| Compound | Space group | Method | Result |
|---|---|---|---|
| scheelite-type SrMoO4 | - | DFT-HSE06 | theoretical band gap 5.25 eV |
| BeCdSn2P4 (100) surface | I-4, no. 82 | the study of adsorption in HSE06+D4 (starting from r2SCAN's structures) | adsorption energy of O by HSE06+D4 -0.94 eV; adsorption energy of S by HSE06+D4 -0.99 eV; adsorption energy of O less that of S by HSE06+D4 0.043 eV |
| CaPtGa5 | P4/mmm | DFT-r2SCAN | shear modulus 40 GPa; Young's modulus 101 GPa |
| AgBi3Te5 (0001) surface | P3m1, no. 156 | r2SCAN+rVV10 | surface energy 0.18 J/m² |